Simulation summary

When tetragonal CdZr [P4/nmm, no. 129] is calculated with DFT-r2SCAN, the net magnetization is 0.00 μB per atom.
When TaFeP [F-43m] is calculated with Slack's formula on r2SCAN's elastic constants, the lattice thermal conductivity at room temperature from the Slack model is 38.5 W/m-K.